Simulation summary

Formula  Method  Remark  Result
Cu2WS4 on HfNI  r2SCAN+rVV10 with HSE06 band edges  -  band offset CBM(Cu$_{2}$WS$_{4}$) − CBM(HfNI) -0.0154 eV
cubic LuMg(110)/orthorhombic Gd$_{3}$GaO$_{6}$(110) interface  r2SCAN+rVV10  this method failed a lab check: work of separation  work of separation 2.50 J m⁻²
fcc Au(110)/tetragonal CdSiAs$_{2}$(101) interface  r2SCAN+rVV10  -  shortest interatomic distance across the interface 2.32 Å; interface dipole 0.377 eV
interface of PbZrO$_{3}$ with LaY$_{0.75}$Sc$_{0.25}$O$_{3}$, coherently strained to (001)-oriented BaSnO$_{3}$  a dielectric-dependent hybrid with spin–orbit coupling  this method failed a lab check: barrier for electrons  band offset CBM(LaSc$_{0.25}$Y$_{0.75}$O$_{3}$) − CBM(PbZrO$_{3}$) 2.39 eV
spinel ZnRh$_{2}$O$_{4}$(100)/cubic AgBr(100)  r2SCAN+rVV10 with HSE06 band edges  -  band offset VBM(ZnRh$_{2}$O$_{4}$) − VBM(AgBr) -0.949 eV; band offset CBM(ZnRh$_{2}$O$_{4}$) − CBM(AgBr) 0.0406 eV
tetragonal AlInAs$_{2}$(001) [zincblende (100)]/cubic GaAs(100), lattice match 2  r2SCAN+rVV10 with HSE06 band edges  -  band offset VBM(AlInAs$_{2}$) − VBM(GaAs) -0.194 eV; band offset CBM(AlInAs$_{2}$) − CBM(GaAs) -0.101 eV
tetragonal W$_{5}$Si$_{3}$(100)/cubic PbSe(100) interface  r2SCAN+rVV10  this method failed a lab check: work of separation  work of separation 1.49 J m⁻²
orthorhombic AlTaO$_{4}$(001)/tetragonal MgF$_{2}$(101) interface  r2SCAN+rVV10  -  work of separation 2.07 J m⁻²; shortest interatomic distance across the interface 1.89 Å; interface dipole 0.860 eV
rhombohedral ZnSnF$_{6}$(01$\bar{1}$2)/monoclinic HfZrO$_{4}$(10$\bar{2}$) [ferroelectric hafnia (210)]  r2SCAN+rVV10 with HSE06 band edges  -  band offset VBM(ZnSnF$_{6}$) − VBM(HfZrO$_{4}$) -2.41 eV; band offset CBM(ZnSnF$_{6}$) − CBM(HfZrO$_{4}$) -1.80 eV
cubic KCl(100)/hexagonal SrCuAs(10$\bar{1}$0) interface  r2SCAN+rVV10  -  work of separation 0.498 J m⁻²; shortest interatomic distance across the interface 2.40 Å; interface dipole -2.49 eV
cubic MgS(100)/tetragonal Cu$_{2}$ZnSiTe$_{4}$(001)  r2SCAN+rVV10 with HSE06 band edges  -  band offset VBM(MgS) − VBM(Cu$_{2}$ZnSiTe$_{4}$) -2.04 eV; band offset CBM(MgS) − CBM(Cu$_{2}$ZnSiTe$_{4}$) 0.915 eV
pyrochlore La$_{2}$Zr$_{2}$O$_{7}$(110)/cubic CdTe(110) interface  r2SCAN+rVV10  -  work of separation 0.428 J m⁻²; shortest interatomic distance across the interface 2.18 Å; interface dipole -1.04 eV